HSE06 ΔSCF on r2SCAN geometries run on m-HfO2, copper–silicon defect pair (Cu_i–Si_Hf), charge -1, atom: Cu with 5 O at 2.04 to 2.42 Å, 1 Si at 2.16 Å and 3 Hf at 2.73 to 2.80 Å, part of the defect (remark: such values missed their lab check, which had only other elements) finished: core-level Cu 2p binding-energy shift (relative to Cu on Hf's site at charge -3) = 1.62 eV